DFT results

According to r²SCAN+U, K4CaPu3O8 (R-3m) has an abs(m_spin) on Pu (SOC) of 3.99 μ_B and a net spin moment μ_S from a spin-orbit calculation of 13.55 μB per formula unit.

At the r²SCAN+U level, HfV₂O₆ (Cm, monoclinic) shows an abs(m_spin) on V (SOC) of 0.75 μ_B.

According to r²SCAN+U, VSbO₂Cl (P2₁/m, monoclinic) has an abs(m_spin) on V (SOC) of 2.20 μ_B.

At the DFT (r2SCAN) level, MgMnIr₄Ga₂ (P4/mmm, tetragonal) shows an abs(m_spin) on Mn (SOC) of 3.60 μ_B.

According to r²SCAN+U, CsNp₂F₈ (C2/m, monoclinic) has an abs(m_spin) on Np (SOC) of 2.95 μ_B and a net spin moment μ_S from a spin-orbit calculation of 6.74 μB per formula unit.

According to r²SCAN+rVV10, K₃Np₃SnS₈ (R-3m, rhombohedral) has an abs(m_spin) on Np (SOC) of 3.30 μ_B and a net spin moment μ_S from a spin-orbit calculation of 10.73 μB per formula unit.

According to DFT (r2SCAN), NiRh₄Ir₇ (P-1, triclinic) has an abs(m_spin) on Ni (SOC) of 0.79 μ_B, an abs(m_spin) on Rh (SOC) of 0.14 μ_B, an abs(m_spin) on Ir (SOC) of 0.10 μ_B and a net spin moment μ_S from a spin-orbit calculation of 1.95 μB per formula unit.

At the r²SCAN+rVV10 level, AgMn₂GeTe₄ (I-42m, tetragonal) shows an abs(m_spin) on Mn (SOC) of 4.31 μ_B and a net spin moment μ_S from a spin-orbit calculation of 9.02 μB per formula unit.